Calculated properties

CuAuGa8 (space group #65) by r2SCAN, for the best-conducting or the mean polarisation → energy of the lowest-lying plasmon mode for the most conducting or the mean polarization 14.05 eV
CsRb3Ta4O12 (space group R3m) by r2SCAN meta-GGA → highest Γ-point phonon frequency without LO–TO splitting 835 cm⁻¹, dS/dΩ of the strongest Raman line within 120–400 cm⁻¹ 1603.2 10⁻⁹ per cm and steradian, total Raman scattering efficiency in the 120–400 cm⁻¹ range (excluding LO modes) 4402.6 10⁻⁹ per cm and steradian, fraction of the full spectrum's integrated Raman intensity due to the strongest line from 120 to 400 cm⁻¹ 29 %
Cs3ReN3 (space group #12) by r2SCAN meta-GGA → net magnetization 0.0 μB per atom
La3O3(BO3) (space group #36) by r2SCAN, for one domain at 0 K → abs(d_33) 0.2 pC/N
Ac3Cu3Sb4 (space group I-43d) by r2SCAN meta-GGA → formation enthalpy -0.9 eV atom⁻¹
K2Pd(CN)4 (space group I41/amd) by HSE06 hybrid DFT → net magnetization 0.0 μB per atom
Li10Sc3TeBr17 (space group #120) by r2SCAN meta-GGA → mass density 3.61 g/cm^3, cohesive energy per atom 3.47 eV atom⁻¹
hexagonal antiperovskite Ba3SbN by r2SCAN meta-GGA → formation enthalpy -1.1 eV atom⁻¹
Zr2SiAsTe2 (space group #115) by r2SCAN+rVV10 → mass density 6.42 g/cm^3, decomposition energy (negative if stable) 14 meV/atom, cohesive energy per atom 5.12 eV atom⁻¹, density of states at the Fermi level 0.23 per eV per atom
PaPt4Ge12 (space group #204) by r2SCAN meta-GGA → maximum local moment m_max 0.72 μB, μ_0M_s 0.00 T, Fermi-level spin polarization magnitude 0.0 %, energy gain of the FM state over the most stable alternative spin configuration -8 meV per magnetic atom
MgInPO4 (space group R-3) by r2SCAN+rVV10 → net magnetization 0.0 μB per atom
AcBiSb2O8 (space group #5) by r2SCAN meta-GGA → calculated E_g^dir 3.58 eV